{"compound": "Np₂YCN₂", "space_group": "No. 129", "method": "DFT-r2SCAN", "remark": "the magnetic order is undecided", "largest atomic moment [μB]": 2.93, "magnetisation [T]": 0.00, "size of the spin polarisation at Fermi level [%]": 0.0, "lead of parallel spins over the best other order [meV per magnetic atom]": -62}
{"compound": "TlZnLa", "space_group": "No. 186", "method": "DFT-PBE", "density [g/cm³]": 8.52, "energy above competing phases [meV/atom]": -10, "cohesive energy [eV/atom]": 2.85, "states at Fermi level [per eV per atom]": 0.13}